Simulation summary

crystal	system	method	remark	lower estimate of log10 of the relative uptake rate, Ru(0001) vs. SiOCH, at T = 150 °C	lower estimate of log10 of the relative uptake rate, Ru(0001) vs. SiOCH, at T = 250 °C	lower estimate of log10 of the relative uptake rate, Ru(0001) vs. SiOCH, at T = 350 °C	upper estimate of log10 of the uptake rate on Ru(0001) relative to SiOCH at 150 °C	upper estimate of log10 of the uptake rate on Ru(0001) relative to SiOCH at 250 °C	upper estimate of log10 of the uptake rate on Ru(0001) relative to SiOCH at 350 °C
adsorbate-free Ru(0001) against model SiOCH (methylated a-SiO<sub>2</sub>, 2.8 Si-bound CH<sub>3</sub> and 1.4 OH per square nanometre)	initial uptake of (1-ethyl-1,4-cyclohexadiene)(ethylbenzene)ruthenium after the inhibitor acetylacetone (enol) (100 Pa; a layer with a one-molecule gap in each cell wherever it stays), precursor at 10 Pa	transition-state theory on rev-vdW-DF2//r2SCAN+rVV10 (no better than guessing on published processes)	this method missed its lab check on sticking probabilities; first steps on ideal surfaces, not a film's selectivity; one patch of a glass that a learned potential made; the limits are for a further step that takes 1 s or no time; the slab may have a lower form; this approach missed its lab check on selectivity; uptake on Ru(0001) is rough; uptake on SiOCH may be too low	-7.7	-5.8	-4.5	-5.2	-1.1	0.9